Zn2AlCr3Se8 (space group R-3m) (absolute temperature 300 K) was studied in DFT (r2SCAN), where its phonon frequency at 50% of cumulative κ_lat (grain size 100 nm) equals 67 cm⁻¹ and its phonon frequency at 90% of cumulative κ_lat (grain size 100 nm) equals 141 cm⁻¹.
Ba2Pd(PO4)2 (space group C2/m) (absolute temperature 300 K) was studied in DFT (r2SCAN), where its phonon frequency at 50% of cumulative κ_lat (grain size 100 nm) equals 56 cm⁻¹ and its phonon frequency at 90% of cumulative κ_lat (grain size 100 nm) equals 223 cm⁻¹.